compound  space group  theory  shortest Mg–neighbor distance in the first coordination shell [Å]  d<sub>max</sub> from Mg to its first coordination shell [Å]
Al1 Mg1  P2/m  PBEsol  2.912  3.516
ordered Mg<sub>0.5</sub>Zn<sub>0.5</sub>O  Pm  PBE  1.980  2.004